Calculated properties

- ZrTi3S7O in Cm: PBEsol mean distance from O to its 3 nearest neighbours 1.999 Å, mean distance from S to its 3 nearest neighbours 2.469 Å